Calculations on an In atom (neighbours O at 2.07, 2.14, 2.15, 2.19 and 2.34 Å; nearest metal In at 3.29 Å; 2.66 Å from the defect) at an O vacancy (charge +2; the missing O was bonded to 4 In; nearest metals In at 2.2 Å, In at 2.6 Å, In at 2.7 Å, In at 3.1 Å and In at 3.6 Å) in amorphous indium gallium zinc oxide with an atomic ratio of In:Ga:Zn = 3:1:1 with LAK on r2SCAN geometries (remark: such values missed their lab check, which had only other elements; a learned potential made the glass) yield a ¹¹⁵In NQCC (C_Q) of 142 MHz and a quadrupolar asymmetry of 0.38.